Computed values

Task: estimate the RPBE//rev-vdW-DF2 result for scission of surface-bound Mo(CO)<sub>2</sub> into surface-bound Mo(CO) and CO on Mo(110) predosed with N to 10.7 atoms/nm² (1.12 nm² cell) (remark: the layer has a lower arrangement that the search missed; the barrier may be too high, as the path starts above the reactants' lowest state; the surface itself rearranges; the layer rearranges into a higher form than its reference, and a lower one may exist; the clean surface's value is doubtful).
Answer: difference in gas-referenced transition-state energy between the covered and clean surfaces (covered − clean) 2.37 eV

Task: estimate the r²SCAN+rVV10//rev-vdW-DF2 result for the reaction Ru(CH3C(O)CHC(CH2)O)(acac)2* → Ru(acac)2* + CH3C(O)CHC(CH2)O* on Ru(0001) precovered with 15.7 Si per nm² (1.59 nm² cell, acac: acetylacetonate) (remark: the same calculation in rev-vdW-DF2 missed its lab check on clean surfaces' barriers; the search may have missed a lower arrangement of the layer; it binds differently on the clean surface; the clean surface's cell may differ in width).
Answer: difference in gas-referenced transition-state energy between the covered and clean surfaces (covered − clean) 0.93 eV

Task: estimate the optB88-vdW//rev-vdW-DF2 result for the reaction Rh(acac)(cod)* → Rh(cod)* + acac* on Rh(111) precovered with 0.6 acac per nm² (1.57 nm² cell, acac: acetylacetonate, cod: 1,5-cyclooctadiene) (remark: the same calculation in rev-vdW-DF2 missed its lab check on clean surfaces' barriers; DFT didn't follow the whole path; the clean surface's value is doubtful).
Answer: difference in gas-referenced transition-state energy between the covered and clean surfaces (covered − clean) -0.04 eV

Task: estimate the RPBE//rev-vdW-DF2 result for the reaction Ir(EtCp)(cod)* → Ir(cyclo[C(CHCH3)CHCHCHCH])(cod)* + H* on Ir(111) precovered with 5.6 NH per nm² (1.61 nm² cell, cod: 1,5-cyclooctadiene) (remark: the layer has a lower arrangement that the search missed; the layer rearranges into a lower form than its reference; the search may have missed a lower arrangement of the layer; it binds differently on the clean surface).
Answer: difference in gas-referenced transition-state energy between the covered and clean surfaces (covered − clean) 0.67 eV